Compound  Symmetry  System  Theory  Volume per atom [Å³ per atom]
AlBN2  R3m  -0.75% uniaxial strain along [0001]  PET-OMat-S (machine-learned potential)  8.2
BeCd2ZnTe4  I-4  -  DFT (LDA)  28.3